Computed values

Within DFT (PBEsol), the Σ5 (310)[001] symmetric tilt grain boundary in fluorite CoSi2 with W at the Si site (1.12 solute atoms per nm²) (remark: not checked against measurements; a lower structure may exist) is found to have a segregation energy from the same sort of site in bulk CoSi2 (negative if bound) (most stable site) of -0.57 eV.